{"formula": "HfZrO4", "sg": "Pc", "case": "N on O's site next to W on Hf's site, polar orthorhombic phase, Hf and Zr in alternate (001) planes, charge +3, at a 3-fold site of O, C1 symmetry", "xc": "DFT-r2SCAN", "remark": "the structure may be metastable in r2SCAN", "bond length N-O (at the defect) [Å]": 1.464, "net spin moment [μB]": 0}
{"formula": "rhombohedral LaAlO₃", "case": "N(O)-v(O), q = +3, point group C1", "xc": "RPBE at r2SCAN's lattice", "bond length N-O (at the defect) [Å]": 1.643}